Simulation summary

single Co adatom on Cl-covered Ir(111) (θ_Cl = 0.25 ML) | GGA-PBEsol (remark: the added element's arrangement is assumed) | nearest-neighbour distance to Cl at the preferred adsorption site: 2.15 Å | perpendicular height over the clean surface's highest atom, in the most favorable site: 0.00 Å | Bader charge at the preferred adsorption site: 0.65 e | magnitude of the adatom's Hirshfeld magnetic moment (spin only) at the lowest-energy site: 1.63 μB
amorphous Ga-Zn oxide (Ga:Zn = 1:2), Zn atom (with a share of the trapped electrons; neighbours O at 2.00, 2.18 and 2.30 Å; nearest metal Zn at 2.44 Å; 2.8 Å from the defect) at an O vacancy holding one H (charge -1; as H on metal; the missing O was bonded to 1 Ga and 3 Zn; nearest metals Ga at 1.8 Å, Zn at 2.1 Å, Zn at 2.2 Å, Zn at 2.8 Å and Zn at 3.2 Å) | r²SCAN (remark: such values missed their lab check; a learned potential made the glass; metals trap two of the electrons, and in HSE06 such forms are almost never as stable as charge +1) | electric quadrupole interaction constant C_Q(⁶⁷Zn): -28.5 MHz | asymmetry parameter η of the electric field gradient tensor: 0.59
oxygen vacancy (V_O) in the vicinity of the GeO₂/Ge(110) interface, 5.2 Å into the amorphous GeO2 from interface 1, at a site bonded to 2 Ge | HSE (remark: one site in one model; one charge is only metastable; a charge may be bound only by the small cell; this method missed its lab check) | energy of the 0/-2 charge transition level above the valence-band maximum of germanium: 0.81 eV | Ec − E(0/-2), Ge: -0.14 eV | trap energy ET − EV for the 0/-2 transition, with respect to the a-GeO₂ valence band: 4.10 eV | CTL (0/-2) depth below the a-GeO₂ CBM: 1.09 eV
4H-SiC in P63mc, Be on Si's site next to Ga on Si's site, 4H polytype, charge 0, spin 1/2, on the hexagonal site of Si and the hexagonal site of Si, about C1 symmetry, nucleus: C with 1 Be at 1.83 Å, 2 Si at 1.84 to 1.86 Å and 1 Ga at 2.09 Å, 3.1 Å from the atom with the most spin | PBEsol on HSE06 geometries (remark: not fully relaxed; probably depends on the cell's size) | isotropic HFCC for ¹³C: 5.69 MHz | ¹³C anisotropic hyperfine parameter b (A∥ = a + 2b): 5.76 MHz | local spin population from Voronoi analysis: 0.057 electrons
Ag₁ on the siloxane-bridged α-quartz SiO₂(0001) surface | transition-state theory on rev-vdW-DF2 (remark: the same calculation in r2SCAN+rVV10 missed its lab check on barriers; the search for paths was incomplete; the prefactor is assumed, and may be tenfold off; only a scale, as the barrier is under 3 kT) | adatom hop rate per path along the easy diffusion direction at 25 °C: 1.9e+12 s⁻¹ | adatom hop rate per path along the easy diffusion direction at 100 °C: 3.1e+12 s⁻¹ | adatom hop rate per path along the easy diffusion direction at 250 °C: 5.6e+12 s⁻¹ | adatom hop rate per path along the easy diffusion direction at 400 °C: 8.4e+12 s⁻¹
the reaction Ti(CH3)2Cp2(g) + 4 SiH3Cl(g) → TiSi2(s) + 2 SiCl2(g) + 5 C2H4(g) + 2 CH4(g) | CCSD(T) with measured sublimation enthalpies and rev-vdW-DF2's formation energy of the solid | 298 K reaction enthalpy: 1.34 eV
isolated W adatom on Cu(100) whose top layer contains Zn at a fraction of 1/4 | r²SCAN+rVV10 (remark: functionals disagree on its spin; the added element's arrangement is assumed) | shortest adatom–Cu bond length at the saddle point of the hop with the lowest activation energy: 2.41 Å | vertical distance above the clean surface's outermost atom at the saddle of the minimum-barrier hop: 1.93 Å | net atomic charge from Bader analysis at the saddle of the easiest hop: 0.17 e | Hirshfeld spin moment (absolute value) of the diffusing adatom at the top of the lowest hopping barrier: 4.01 μB
aqueous cleavage of the Ge-Ge bond of GeH3-GeH3 (a cluster model of germanium) by water (helped by NH3), 3 further explicit waters, etchant at 1 mol/L, direct path with no adduct | ωB97M-V/SMD//B3LYP-D4 (remark: this method missed its lab check; the change with temperature is unreliable; ωB97M-V's barriers for Ge and SiGe are far above those from measured etch rates) | Gibbs free energy barrier at 80 °C (largest rise from the reactants or any preceding minimum): 149.2 kJ/mol | log10 of the reaction rate per bond in 1/s from the Eyring equation at 80 °C with 1 M etchant: -9.2
alpha-alumina in R3̄c, rhombohedral, substitutional Ca on the Al site paired with substitutional Ge on the Al site, charge -1, spin 1/2, about C3 symmetry, nucleus: Ca with 6 O at 2.07 to 2.29 Å, part of the defect, 2.88 Å from the atom with the most spin | r²SCAN on HSE06 geometries (remark: this charge is never the stable one) | quadrupole coupling constant e²qQ/h of ⁴³Ca: -5.15 MHz | local spin population from Voronoi analysis: -0.001 electrons
a-In–Ga–Zn–O with cation ratio In:Ga:Zn = 2:1:3, O atom (bonded to 3 In and 1 Zn; 2.75 Å from the defect) at interstitial H (charge -1; as H on metal; nearest metals In at 1.9 Å, In at 2.0 Å, In at 3.0 Å, Zn at 3.5 Å and Zn at 3.6 Å) | LAK on r²SCAN geometries (remark: such values missed their lab check; a learned potential made the glass; usually not the lowest form at this charge; includes a lasting rearrangement of the glass; the sign means little, as η is near 1) | electric quadrupole coupling constant C_Q of the O-17 nucleus: -4.24 MHz
2H-MoTe₂ (space group P63/mmc) with Sb replacing 2.08% of the Te atoms (5.4×10²⁰ cm⁻³), bulk layered crystal, periodic array of neutral dopants, at the undoped r2SCAN+rVV10 lattice, no spin-orbit coupling | r²SCAN on r²SCAN+rVV10 geometries (remark: not checked against measurements; the sampled k-points may miss some valleys) | height of the valence-band maximum (VBM) above the Fermi energy: 0.094 eV | Fermi level position below the conduction band minimum: 0.919 eV
one F atom on freestanding graphene perforated by a six-carbon, single-hexagon pore | RPBE-D3(0) on r²SCAN+rVV10 geometries (remark: barely checked against measurements) | binding energy at the most stable site (relative to the free atom, positive if bound): 5.18 eV | relative energy at the most stable site, ½ F₂ reference: -4.21 eV | deepest-site energy with respect to the adsorbed atom on the undefected layer: -3.65 eV
a-In–Ga–Zn–O with cation ratio In:Ga:Zn = 2:3:1, Ga atom (bonded to 5 O; 2.46 Å from the defect) at interstitial H (charge +1; as a hydroxyl; nearest metals Ga at 2.4 Å, Ga at 2.5 Å, Ga at 3.2 Å, Ga at 3.2 Å and In at 3.5 Å) | r²SCAN (remark: such values missed their lab check; a learned potential made the glass; includes a lasting rearrangement of the glass; the sign means little, as η is near 1) | C_Q(⁷¹Ga): -15.8 MHz | asymmetry parameter η of the electric field gradient tensor: 0.94
monoclinic hafnium oxide in P2₁/c, monoclinic, substitutional Ca on the Hf site paired with substitutional W on the Hf site, in its lowest form at each charge | HSE (remark: the supercell may bias an open shell's anisotropy; not checked against measurements) | change in defect formation energy at -1.5% volumetric strain under hydrostatic deformation, charge state -2, Fermi level at the VBM: 135 meV | change in defect formation energy at +1.5% volumetric strain under hydrostatic deformation, charge state -2, Fermi level at the VBM: -104 meV | formation enthalpy change of the defect in charge state -2 with -2% equibiaxial strain in the (001) plane, Fermi energy at the valence-band edge: 362 meV | formation enthalpy change of the defect in charge state -2 with +2% equibiaxial strain in the (001) plane, Fermi energy at the valence-band edge: -306 meV | ΔE^f (q = -2, EF = Ev, σ ∥ [100], ε = -1%): 117 meV | ΔE^f (q = -2, EF = Ev, σ ∥ [100], ε = +1%): -118 meV
(2×1)-reconstructed Si(100) surface with each dimer capped by one NH₂ and one H and all NH₂ on the same side of the row, band of the Si-N stretch of NH2 bonded to Si (2 modes per cell) at the reacting site before the step N-H* + Hf(NEtMe)4 → N-Hf(NEtMe)3* + HNEtMe, 1.2 nm² cell | rev-vdW-DF2 (remark: not checked against measurements) | IIR per cell (E ⊥ surface): 18 km/mol
rutile SnO2 in P42/mnm, vanadium (V, which isn't a vacancy) on Sn's site, charge 0, spin 1/2, about D2h symmetry, nucleus: Sn with 6 O at 2.06 to 2.08 Å, 3.7 Å from the atom with the most spin, mean of 4 alike | r²SCAN on HSE06 geometries | local spin population from Voronoi analysis: 0.003 electrons